Calculated properties

KGeO6I (space group P312), +1.2% uniaxial strain along [1-100] / MACE-MPA-0 (machine-learned potential) / energy relative to the unstrained cell: 0.921 meV/atom / uniaxial stress, positive in tension: 1.559 GPa
LiZrPtGa (space group F-43m), +3% biaxial strain in the (001) plane / SCAN+rVV10 / energy relative to the unstrained cell: 16.56 meV/atom / mean in-plane stress, positive in tension: 5.945 GPa
hawleyite (cadmium sulphide), +2.25% shear strain between [001] and [110] / r²SCAN / energy relative to the unstrained cell: 1.037 meV/atom / shear stress: 0.581 GPa
SnZrCl6 (space group R-3), +1.6% uniaxial strain along [0001] / LDA / energy relative to the unstrained cell: 0.463 meV/atom / uniaxial stress, positive in tension: 0.407 GPa
Al3P2As (space group I-4m2), +1.5% biaxial strain in the (001) plane, other dimensions held / Hartree-Fock / energy relative to the unstrained cell: 5.293 meV/atom / mean in-plane stress, positive in tension: 2.958 GPa
SrAl2S4 (space group I422), +1.6% biaxial strain in the (110) plane, other dimensions held / LDA / energy relative to the unstrained cell: 3.978 meV/atom / mean in-plane stress, positive in tension: 1.851 GPa
Au2InAlS2Se2 (space group C2), -3% biaxial strain in the (010) plane, other dimensions held / PBEsol / energy relative to the unstrained cell: 14.46 meV/atom / mean in-plane stress, positive in tension: -3.435 GPa
Mo3WO12 (space group Cm), +2.4% biaxial strain in the (001) plane / r²SCAN / energy relative to the unstrained cell: 4.953 meV/atom